We ran r2SCAN on scandium-doped β-Ga₂O₃ (C2/m) at a doping level of 6.3×10²⁰ cm⁻³ (1.67% of the gallium sites) (periodic array of neutral dopants, site beside 6 O, at the undoped r2SCAN lattice) (remark: not checked against measurements) and found that its mean linear lattice strain if the cell were freed is 0.133 %, its lattice strain along a if the cell were freed is 0.172 %, its lattice strain along b if the cell were freed is 0.143 %, its lattice strain normal to a and b if the cell were freed is 0.085 %, its linear lattice strain per dopant density is 2.10 Å³ and its calculated change in the band gap from the dopants' lattice strain alone is -0.032 eV.